Simulation summary

Y4BiTe3 (Pm-3m) / r2SCAN, from the optical spectrum / plasma energy of the free electrons: 4.83 eV
MgAgGa (Pnma) / r2SCAN, from the optical spectrum / plasma energy of the free electrons: 5.44 eV
BaAg3 (Pmma) / r2SCAN, from the optical spectrum / plasma energy of the free electrons: 4.14 eV
YIrO5 (C2/c) / r2SCAN, from the optical spectrum / plasma energy of the free electrons: 1.38 eV
MoO2F (Imma) / r2SCAN, from the optical spectrum / plasma energy of the free electrons: 4.80 eV
Ti7Si4N13 (R-3m) / r2SCAN, from the optical spectrum / plasma energy of the free electrons: 3.63 eV
Na4Sn2P2Cl3 (R-3m) / r2SCAN, from the optical spectrum / plasma energy of the free electrons: 1.51 eV
NaThS2 (R-3m) / r2SCAN+rVV10, from the optical spectrum / plasma energy of the free electrons: 2.84 eV
Sr7Sn3O2 (Cmmm) / r2SCAN, from the optical spectrum / plasma energy of the free electrons: 1.53 eV
Ca3Sc2S5 (C2/m) / r2SCAN, from the optical spectrum / plasma energy of the free electrons: 3.16 eV
Mg6Ti3O5N4 (P-3m1) / r2SCAN, from the optical spectrum / plasma energy of the free electrons: 2.21 eV
simple cubic barium bismuth oxide / r2SCAN+rVV10, from the optical spectrum / plasma energy of the free electrons: 4.09 eV
Cu5NiGa2S8 (Imm2) / r2SCAN, from the optical spectrum / plasma energy of the free electrons: 1.84 eV
Zr2CN (P6_3/mmc) / r2SCAN, from the optical spectrum / plasma energy of the free electrons: 4.97 eV
Lu2Sc4SiS5 (Cmcm) / r2SCAN, from the optical spectrum / plasma energy of the free electrons: 3.49 eV
Ca2Y3Te4Cl2 (P-3m1) / r2SCAN+rVV10, from the optical spectrum / plasma energy of the free electrons: 3.37 eV